{"formula": "NaCrHfTe4", "sg": "Cm", "case": "spins ferromagnetic", "xc": "PBEsol+U", "magnetization M [μB/atom]": 0.43}
{"formula": "SnVS2Se2", "sg": "P-6m2", "xc": "DFT-HSE06", "magnetization M [μB/atom]": 0.21}
{"formula": "rhombohedral LaFeO3", "sg": "R-3c", "case": "-2% uniaxial strain along [11-20]", "measured": "unstrained LaFeO3 (orthorhombic perovskite, Pnma): saturation moment per atom 0.0088 μB (single crystal, in a saturating field, weak ferromagnetic moment of canted antiferromagnet, bulk)", "xc": "DFT-PBEsol", "magnetization M [μB/atom]": 0.58}
{"formula": "Co2Ga2Se5", "sg": "P-3m1", "case": "at 3 GPa", "xc": "HISS", "magnetization M [μB/atom]": 0.22}
{"formula": "MnFePb2", "sg": "P4/mmm", "xc": "WC", "magnetization M [μB/atom]": 1.55}
{"formula": "2H-VTe2", "sg": "P63/mmc", "xc": "DFT (LDA)", "magnetization M [μB/atom]": 0.21}
{"formula": "MnFe6Ge", "sg": "P-6m2", "case": "+2.4% uniaxial strain along [11-20]", "xc": "DFT-r2SCAN", "magnetization M [μB/atom]": 2.37}
{"formula": "Ru2Ir9Co", "sg": "P4/mmm", "case": "-1% biaxial strain in the (100) plane", "xc": "optPBE-vdW", "remark": "doubtful", "magnetization M [μB/atom]": 0.04}
{"formula": "FeNi5", "sg": "P-62m", "case": "on the lattice of PdNi5", "xc": "DFT-r2SCAN", "magnetization M [μB/atom]": 1.07}
{"formula": "Fe5Ir", "sg": "Amm2", "case": "+0.75% shear strain between [100] and [001]", "xc": "HSEsol", "remark": "doubtful", "magnetization M [μB/atom]": 2.47}
{"formula": "Co2Pt2Ni3", "sg": "R-3m", "xc": "DFT-r2SCAN", "magnetization M [μB/atom]": 0.96}
{"formula": "CoNi2Li", "sg": "P4/mmm", "case": "on the lattice of CoNi2Zn", "xc": "DFT (LDA)", "magnetization M [μB/atom]": 0.62}
{"formula": "LiCa2RuO6", "sg": "I4/m", "case": "+1.6% uniaxial strain along [110], other dimensions held", "xc": "r2SCAN+D3(BJ)-ATM", "magnetization M [μB/atom]": 0.10}
{"formula": "NpSi3", "sg": "P4/mmm", "case": "+2.4% biaxial strain in the (001) plane", "xc": "DFT-PBEsol", "magnetization M [μB/atom]": 0.00}
{"formula": "Ta2WVTe8", "sg": "P3m1", "case": "+0.8% biaxial strain in the (0001) plane", "xc": "rev-vdW-DF2", "remark": "doubtful", "magnetization M [μB/atom]": 0.07}
{"formula": "Hf2VSe4Te2", "sg": "C2/m", "case": "at 6 GPa", "xc": "v2-sregTM", "magnetization M [μB/atom]": 0.17}